According to HSE06, orthorhombic Cu₂MgSiSe₄ (Pmn2₁) has a formation energy from the elements of -0.7 eV/atom.

According to r²SCAN, cubic Lu₃ZrC₃ (I4₁32) (remark: the magnetic order is undecided) has a total magnetic moment per atom of 0.1 μ_B/atom.

According to r²SCAN, orthorhombic Hf₈Cu₅Pb₂ (Cmmm) has a calculated energy gap of 0.0 eV.

At the HSE06 level, K3AgMg4(AsO4)4·4H2O (P1) shows a calculated electronic band gap Eg with SOC included of 4.55 eV, a density ρ of 3.31 g/cm^3 and an energy above the convex hull of competing phases of 14 meV/atom.